Simulation summary

Tl$_3$BS$_3$ (P2$_1$/m, No. 11) by DFT-r2SCAN → bulk modulus K 17 GPa
Ru$_2$CaSrSi$_2$ (P4mm, No. 99) by DFT-r2SCAN → electronic density of states at the Fermi level N(E$_F$) 0.32 per eV per atom
V$_6$MgO$_5$F$_{19}$ (P1, No. 1) by r2SCAN+U+rVV10 shifted to the HSE06 gap → index of refraction at 589 nm almost perpendicular to the ab-plane 1.84, index of refraction at 18° to the a-axis for a wavelength of 589 nm 1.85, principal refractive index at 589 nm (16° from b) 2.03
Sc$_6$CN$_2$ (C2/m, No. 12) by DFT-r2SCAN (remark: metallic, and in good metals electrons carry most of the heat) → bulk/shear modulus ratio 1.65, P-wave velocity V$_P$ 7.24 km s⁻¹, transverse elastic wave velocity v$_t$ 4.19 km s⁻¹, mean acoustic wave velocity 4.65 km s⁻¹, T$_D$ 544 K, lower limit of lattice thermal conductivity 1.3 W m⁻¹ K⁻¹
SnCsI$_2$Cl (Cm, No. 8) by r2SCAN + SOC → SOC-induced valence-band spin splitting 43 meV, spin-splitting parameter α of the valence band 2.4 eV Å, conduction-band spin splitting Δ$_c$ 100 meV, coefficient α of the linear-in-k spin splitting in the conduction band 2.8 eV Å
CuNi$_8$Hf$_3$ (R3m, No. 160) by DFT-r2SCAN → mean Bader charge on hafnium atoms 1.57 e, mean Bader charge on nickel atoms -0.57 e, mean Bader charge on copper atoms -0.18 e
KTlSe3 (Cmc21) by r2SCAN+rVV10 → band center ε_4p − E$_{VBM}$ of occupied Se states -2.57 eV
GaAgBa$_2$ (R3m, No. 160) by r2SCAN+rVV10 → R(450 nm) 46 %, R(550 nm) 59 %, R(633 nm) 62 %, R(650 nm) 62 %